Computed values

r²SCAN gives a substitutional Fe impurity in Ir (iridium) (space group Fm3̄m) a Bader charge on Fe of 0.86 e, a local magnetic moment on Fe of 3.18 μ_B, a relaxation volume of -1.5 Å^3 and a shortest Fe-Ir interatomic distance of 2.70 Å.
binary-encounter-Bethe (BEB) theory on Hartree-Fock orbitals with an ωB97M-V threshold gives gaseous NiCp2 (name: bis(cyclopentadienyl)nickel) (remark: not checked against measurements; its ionization threshold is unsure; Hartree-Fock's electronic state may differ from DFT's) a Maxwellian EII rate coefficient at kT_e = 2 eV of 1.4e-15 m³/s, a Maxwellian EII rate coefficient at kT_e = 3 eV of 7.8e-15 m³/s, a Maxwellian EII rate coefficient at kT_e = 5 eV of 3.9e-14 m³/s and a Maxwellian EII rate coefficient at kT_e = 10 eV of 1.8e-13 m³/s.
r²SCAN+rVV10 predicts that one Mg atom on substrate-free monolayer 1H-WSe₂ with one vacant W site (relaxed adsorption geometry, approach from above, periodic sheet of 80 atoms) has an E_HOMO − E_vac (atom side) of -5.14 eV and a LUMO energy referenced to vacuum at the atom-bearing face of -4.89 eV.
r²SCAN+rVV10 gives polar orthorhombic (Pca21) Hf0.5Zr0.5O2 with Ca on 6.25% of the cation sites and Nb on 12.5% of the cation sites (stress-free, one quasi-random Hf13Zr13Nb4Ca2O64 cell, single domain, axis 1 the long one and 3 along the polarization as counted from fluorite) an electronic (clamped-ion) part of the piezoelectric coefficient e33 of 0.63 C/m2, an internal-strain term of e33 of -2.33 C/m2 and a clamped-ion elastic constant C33 of 431 GPa.